Within r²SCAN+D4, Ge2S3 (space group #5) is found to have a density of 3.20 g/cm³ and a ΔE vs. competing phases of 56 meV per atom.

Within r2SCAN, double perovskite O6ScSr2Ta (space group #14) is found to have a density of 6.30 g/cm³, a ΔE vs. competing phases of -76 meV per atom and a cohesive energy per atom of 6.76 eV atom⁻¹.

Ni2SiTa3 (space group #227) was studied in r2SCAN, where its density equals 13.32 g/cm³, its ΔE vs. competing phases equals 84 meV per atom, its cohesive energy per atom equals 6.73 eV atom⁻¹ and its total density of states (TDOS) at EF equals 0.66 per eV per atom.

ordered Cd0.75Zn0.25Te (space group #215) was studied in r²SCAN+rVV10, where its density equals 5.77 g/cm³, its ΔE vs. competing phases equals 8 meV per atom and its cohesive energy per atom equals 2.47 eV atom⁻¹.

tetragonal samarium orthovanadate (space group #141) was studied in r2SCAN, where its density equals 5.23 g/cm³ and its ΔE vs. competing phases equals -233 meV per atom.

KZr5S8 (space group C2/m) was studied in r2SCAN, where its density equals 4.03 g/cm³, its ΔE vs. competing phases equals 34 meV per atom, its cohesive energy per atom equals 5.61 eV atom⁻¹ and its total density of states (TDOS) at EF equals 0.44 per eV per atom.

Experiment gives CaVO3 (Pnma) a density of 4.291 g/cm³ (perovskite type, X-ray cell volume). orthorhombic CaVO3 (space group Pnma) was studied in r²SCAN+U, where its density equals 4.29 g/cm³ and its ΔE vs. competing phases equals -3 meV per atom.

Within r2SCAN, BaAu2Cd3 (space group P6/mmm) is found to have a density of 9.74 g/cm³, a cohesive energy per atom of 2.46 eV atom⁻¹ and a total density of states (TDOS) at EF of 0.444 per eV per atom.

Within r²SCAN+rVV10, Sc2OsPb (space group P4/mmm) is found to have a density of 9.90 g/cm³, a cohesive energy per atom of 5.55 eV atom⁻¹ and a total density of states (TDOS) at EF of 0.24 per eV per atom.

Within r2SCAN, Ca3Pd4Ge4 (space group Immm) is found to have a density of 6.65 g/cm³, a ΔE vs. competing phases of 59 meV per atom, a cohesive energy per atom of 4.21 eV atom⁻¹ and a total density of states (TDOS) at EF of 0.45 per eV per atom.

Mn3Te6Tl2 (space group #12) was studied in r2SCAN, where its density equals 6.66 g/cm³, its ΔE vs. competing phases equals 19 meV per atom, its cohesive energy per atom equals 2.91 eV atom⁻¹ and its total density of states (TDOS) at EF equals 0.42 per eV per atom.

Within r2SCAN, AlCu3S4 (space group #121) is found to have a density of 4.01 g/cm³, a ΔE vs. competing phases of 11 meV per atom, a cohesive energy per atom of 4.02 eV atom⁻¹ and a total density of states (TDOS) at EF of 0.80 per eV per atom.